DFT results

| formula | space group | system | functional | result | lab value |
|---|---|---|---|---|---|
| MgC2 | P42/mnm | - | r²SCAN+rVV10 | D_calc 2.12 g/cm³; energy relative to the most stable decomposition products 313 meV atom⁻¹; E_coh 5.43 eV/atom | density 2.1 g/cm³ (tetragonal) |
| PbV12O30 | P1 | - | r²SCAN+U | D_calc 4.02 g/cm³; energy relative to the most stable decomposition products 13 meV atom⁻¹ | - |
| tetragonal HgZnGe₂As₄ | I4̄ | - | r2SCAN | D_calc 6.17 g/cm³; energy relative to the most stable decomposition products 32 meV atom⁻¹; E_coh 2.75 eV/atom | - |
| CaCu2Si2 | I4/mmm | - | r2SCAN | D_calc 4.63 g/cm³; energy relative to the most stable decomposition products -35 meV atom⁻¹; E_coh 4.28 eV/atom; total density of states (TDOS) at EF 0.29 per eV per atom | - |
| TaPtTe5 | Pmma | - | r²SCAN+D4 | D_calc 8.05 g/cm³; total density of states (TDOS) at EF 0.191 per eV per atom | - |
| monoclinic SrAgO₂ | C2/m | - | r2SCAN | D_calc 6.13 g/cm³; energy relative to the most stable decomposition products 13 meV atom⁻¹; E_coh 4.23 eV/atom | - |
| Zr2ON2 | C2/m | - | r2SCAN | D_calc 6.18 g/cm³; energy relative to the most stable decomposition products 58 meV atom⁻¹; E_coh 7.11 eV/atom | - |
| tetragonal GaTi₁₅O₃₂ | P4̄m2 | - | PBEsol | D_calc 3.97 g/cm³; energy relative to the most stable decomposition products 34 meV atom⁻¹; total density of states (TDOS) at EF 0.30 per eV per atom | - |
| VTeS | C2/m | - | r²SCAN+rVV10 | D_calc 5.37 g/cm³; energy relative to the most stable decomposition products 105 meV atom⁻¹; E_coh 4.31 eV/atom; total density of states (TDOS) at EF 0.40 per eV per atom | - |
| Pb2CdTeO6 | P21/c | - | r²SCAN+rVV10 | D_calc 8.95 g/cm³; energy relative to the most stable decomposition products 8 meV atom⁻¹; E_coh 4.05 eV/atom | Pb2CdTeO6 (monoclinic): density 8.932 g/cm³ (calculated from X-ray cell) |
| hexagonal V₆₄Al₃₁GeC₃₂ | P6̄m2 | - | r2SCAN | D_calc 5.00 g/cm³; energy relative to the most stable decomposition products 0 meV atom⁻¹; E_coh 5.73 eV/atom; total density of states (TDOS) at EF 0.58 per eV per atom | - |
| kesterite Cu₂ZnGeS₄ | - | - | r2SCAN | D_calc 4.41 g/cm³; energy relative to the most stable decomposition products -6 meV atom⁻¹; E_coh 3.69 eV/atom | Cu2ZnGeS4 (orthorhombic, Pmn21): density 4.34 g/cm³ (experimental density) |
| orthorhombic Ca₂HfO₄ | Pbam | - | r2SCAN | D_calc 5.84 g/cm³; energy relative to the most stable decomposition products 3 meV atom⁻¹; E_coh 6.65 eV/atom | - |
| Mn7Fe | Fm-3m | - | r2SCAN | D_calc 6.79 g/cm³; energy relative to the most stable decomposition products 59 meV atom⁻¹; E_coh 3.35 eV/atom; total density of states (TDOS) at EF 0.68 per eV per atom | - |
| tetragonal BaS₃ | P4̄2₁m | - | r²SCAN+rVV10 | D_calc 3.94 g/cm³; energy relative to the most stable decomposition products -53 meV atom⁻¹; E_coh 4.17 eV/atom | density 3.94 g/cm³ (single crystal, X-ray density, X-ray diffraction) |
| rhombohedral In₆Al₇ | R3̄m | - | r2SCAN | D_calc 5.37 g/cm³; energy relative to the most stable decomposition products 138 meV atom⁻¹; E_coh 2.90 eV/atom; total density of states (TDOS) at EF 0.39 per eV per atom | - |
| GeSi15F64 | P-43m | - | rev-vdW-DF2 | D_calc 2.20 g/cm³; energy relative to the most stable decomposition products 0 meV atom⁻¹ | - |
| Cd2ZnSe3 | Imm2 | - | r²SCAN+rVV10 | D_calc 5.55 g/cm³; energy relative to the most stable decomposition products 7 meV atom⁻¹; E_coh 2.82 eV/atom | - |
| Nb3SiN | Cmcm | - | r2SCAN | D_calc 7.56 g/cm³; energy relative to the most stable decomposition products 29 meV atom⁻¹; E_coh 6.68 eV/atom; total density of states (TDOS) at EF 0.36 per eV per atom | - |
| YPd5Sn | P4/mmm | - | r2SCAN | D_calc 9.76 g/cm³; energy relative to the most stable decomposition products 17 meV atom⁻¹; E_coh 4.70 eV/atom; total density of states (TDOS) at EF 0.18 per eV per atom | - |
| monoclinic TiNb₂ | C2/m | - | r2SCAN | D_calc 7.31 g/cm³; energy relative to the most stable decomposition products 53 meV atom⁻¹; E_coh 5.80 eV/atom; total density of states (TDOS) at EF 1.24 per eV per atom | - |
| ZrRh31 | Pm-3m | no spin | r2SCAN | D_calc 12.24 g/cm³; E_coh 5.49 eV/atom; total density of states (TDOS) at EF 1.242 per eV per atom | - |
| MAX-phase Ta₂GaC | - | - | r2SCAN | D_calc 13.00 g/cm³; energy relative to the most stable decomposition products -11 meV atom⁻¹; E_coh 7.17 eV/atom; total density of states (TDOS) at EF 0.38 per eV per atom | density 13.05 g/cm³ (theoretical density from lattice parameters) |
| La3ScAl8 | R3m | - | r2SCAN | D_calc 4.39 g/cm³; energy relative to the most stable decomposition products 38 meV atom⁻¹; E_coh 4.22 eV/atom; total density of states (TDOS) at EF 0.70 per eV per atom | - |
| triclinic Ba₂₄TiMo₇O₄₈ | P1 | - | r2SCAN | D_calc 6.12 g/cm³; energy relative to the most stable decomposition products 25 meV atom⁻¹; E_coh 5.67 eV/atom | - |
| tetragonal Ca₂Pt₇AlP₃ | I4̄m2 | - | r2SCAN | D_calc 11.99 g/cm³; energy relative to the most stable decomposition products -18 meV atom⁻¹; E_coh 5.45 eV/atom; total density of states (TDOS) at EF 0.30 per eV per atom | - |
| monoclinic Ag₈Cd₄Ge₃NbTe₁₂Se₄ | Cm | - | r²SCAN+rVV10 | D_calc 5.94 g/cm³; energy relative to the most stable decomposition products 80 meV atom⁻¹; E_coh 3.02 eV/atom | - |
| MgO | Pm-3m | - | r²SCAN+rVV10 | D_calc 3.75 g/cm³; energy relative to the most stable decomposition products 813 meV atom⁻¹; E_coh 4.56 eV/atom | MgO (Fm-3m): cohesive energy 1000 kJ/mol; MgO (periclase, cubic, Fm-3m): density 3.6 g/cm³ |
| monoclinic Fe₆ZnInN₂ | C2/m | - | r²SCAN+rVV10 | D_calc 7.86 g/cm³; energy relative to the most stable decomposition products 43 meV atom⁻¹; E_coh 4.40 eV/atom; total density of states (TDOS) at EF 0.58 per eV per atom | - |
| trigonal Ba₃SrNb₂O₉ | P3̄m1 | - | r2SCAN | D_calc 5.86 g/cm³; energy relative to the most stable decomposition products 8 meV atom⁻¹; E_coh 6.25 eV/atom | - |
| triclinic Cu₂ZnSnTe₃Se | P1 | - | r²SCAN+rVV10 | D_calc 6.00 g/cm³; energy relative to the most stable decomposition products 38 meV atom⁻¹; E_coh 3.25 eV/atom | - |
| hexagonal Ti₄GaC₃ | P6₃/mmc | - | r2SCAN | D_calc 5.18 g/cm³; energy relative to the most stable decomposition products -3 meV atom⁻¹; E_coh 6.49 eV/atom; total density of states (TDOS) at EF 0.22 per eV per atom | - |